{"formula": "hexagonal Ru", "sg": "P63/mmc, No. 194", "case": "N-P pair (interstitial N and P on Ru's site), 96-site cell, 2.48 Å separation, no common host neighbours, N with 5 Ru neighbours", "xc": "r2SCAN meta-GGA", "remark": "not checked against measurements; the interaction reaches far, so further shells and periodic images may matter", "pair binding energy (positive when binding is favorable) [eV]": 0.309}
{"formula": "4H-SiC", "case": "boron-silicon pair (B_{C}–Si_{C}), 4H polytype, charge 0, spin 1/2, on the quasi-cubic site of C and the quasi-cubic site of C, about C1 symmetry, nucleus: Si with 2 C at 1.85 Å, 1 B at 1.92 Å and 1 Si at 2.19 Å, 1.92 Å from the atom with the most spin", "xc": "r2SCAN on HSE06 geometries", "net spin within the atom's Voronoi cell [electrons]": 0.111}